According to rev-vdW-DF2, an ordered monolayer of the phosphonic acid C7H9O3P (R-PO(OH)2 → RPO3H* + ½ H2, R = benzyl) on unmodified iridium (111) (4.49 molecules per nm², 2 per cell) (remark: this kind of calculation missed its lab check) has a coating thickness t (highest atom of the surface before coating to highest atom of the monolayer, H ignored) of 7.7 Å.
At the rev-vdW-DF2 level, an ordered monolayer of the phosphonic acid C8H19O3P (R-PO(OH)2 → RPO3H* + ½ H2, R = octyl) on bare Ru(10-10) (4.36 molecules per nm², 1 per cell) (remark: this kind of calculation missed its lab check) shows a coating thickness t (highest atom of the surface before coating to highest atom of the monolayer, H ignored) of 11.4 Å.